First-principles data

We ran r²SCAN+rVV10 on the (1 3 1) facet of orthorhombic potassium indium chloride (KInCl2) [Cmcm, orthorhombic] and found that its surface energy is 0.20 J/m2.
We ran r²SCAN+rVV10 on tetragonal lithium osmium oxide (Li2OsO5) [I4mm, tetragonal] and found that its energy of formation is -1.47 eV/atom.
We ran r2SCAN meta-GGA on BaZrN2 [P4/nmm] and found that its volume is 18.3 Å³/atom.
When triclinic Cd2HO5P [P-1, triclinic] is calculated with r²SCAN+rVV10, the net moment is 0.00 μB/atom.
When Sr2HfGeO6 [I4/m] is calculated with r2SCAN meta-GGA, the net moment is 0.00 μB/atom.
When KRhAsF [P4/mmm] is calculated with r²SCAN+rVV10, the energy of formation is -1.07 eV/atom.
When rhombohedral TiNF (titanium nitride fluoride) [R-3m, rhombohedral] is calculated with HSE06 hybrid DFT, the calculated band gap is 2.61 eV.
We ran r²SCAN+rVV10 on the (001) surface of Hg2SiO4 [Fddd] and found that its semilocal ionisation energy is 7.16 eV and its semilocal electron affinity is 5.33 eV.